PBE predicts that the (010) surface of Ga2AlNAs2 (space group Imm2) (3.8 Å film) has an electron affinity χ of 3.76 eV.
WC gives zinc-blende GaAs(110) (space group F-43m, cubic) (12.1 Å film) an electron affinity χ of 3.89 eV. As measured, it has an electron affinity of 4.07 eV (single crystal, (110) face, photoelectric threshold minus gap).